Simulation summary

1. AlSbO$_{3}$ [#14]: r2SCAN meta-GGA LTC in the direction of easiest heat flow at room temperature from the phonon Boltzmann equation at the r2SCAN level 5.16 W/m-K
2. LaInO [#63]: HSE06 hybrid DFT calculated bandgap 0.0 eV
3. 4H-ZnS [P63mc]: Boltzmann equation in the hybrid HSE06 wave-like tunneling fraction of κ$_{L}$ at room temperature from the Boltzmann transport equation with HSE06 0.56 %, κ$_{L}$,max/κ$_{L}$,min (HSE06, 300 K) 1.05, lowest principal lattice thermal conductivity κ$_{lat}$ at room temperature with the HSE06 hybrid functional 29.71 W/m-K, mean phonon Γ/ω (HSE06, 300 K) 1.9 %, mean phonon thermal conductivity at room temperature from Boltzmann transport with the HSE06 hybrid functional 30.69 W/m-K [experimental value: ZnS (F-43m): thermal conductivity 27 W/(m K) (m-ZnS grade)]
4. Mg$_{3}$Pt$_{5}$ [#65]: r2SCAN meta-GGA E$_{form}$ -0.8 eV per atom
5. potassium strontium sulfate (K$_{2}$Sr(SO$_{4}$)$_{2}$) [#5]: r2SCAN meta-GGA E$_{form}$ -2.2 eV per atom
6. BaSn$_{2}$O$_{3}$ [#15]: r2SCAN+rVV10 E$_{form}$ -2.0 eV per atom
7. CaNi2Ge2 [I4/mmm]: r2SCAN, from the optical spectrum Drude plasma energy ħω_p 5.32 eV
8. half-Heusler MgAuSn [F-43m]: DFT (PBEsol) crystal density 8.54 g/cc, density of states at the Fermi energy 0.34 per eV per atom